Computed values

YSc5Pd6 in #123
functional: r²SCAN
D_calc: 7.15 g/cc
signed distance to the hull of all other phases (positive above): 10 meV atom⁻¹
E_coh per atom: 4.97 eV/atom
DOS(EF): 0.58 per eV per atom

DyMg4O(BO3)3 in #8
functional: r2SCAN+rVV10
D_calc: 4.17 g/cc
signed distance to the hull of all other phases (positive above): 47 meV atom⁻¹

Mg3SeS2 in #164
functional: r²SCAN
D_calc: 3.22 g/cc
signed distance to the hull of all other phases (positive above): 15 meV atom⁻¹
E_coh per atom: 3.85 eV/atom

ZrRuTe in F-43m
functional: r²SCAN
D_calc: 8.53 g/cc
signed distance to the hull of all other phases (positive above): -53 meV atom⁻¹
E_coh per atom: 5.58 eV/atom

SrGa2Te4 in #66
functional: r²SCAN
D_calc: 5.18 g/cc
signed distance to the hull of all other phases (positive above): -20 meV atom⁻¹
E_coh per atom: 3.26 eV/atom

SrPd3O4 in Pm-3n
functional: r²SCAN
D_calc: 7.83 g/cc
signed distance to the hull of all other phases (positive above): -87 meV atom⁻¹
E_coh per atom: 4.49 eV/atom

NiZnGa in #62
functional: r²SCAN
D_calc: 8.33 g/cc
signed distance to the hull of all other phases (positive above): 92 meV atom⁻¹
E_coh per atom: 3.23 eV/atom
DOS(EF): 0.34 per eV per atom

Ni47Ge17 in I4/mmm, no spin
functional: r²SCAN
D_calc: 9.33 g/cc
E_coh per atom: 4.68 eV/atom
DOS(EF): 0.296 per eV per atom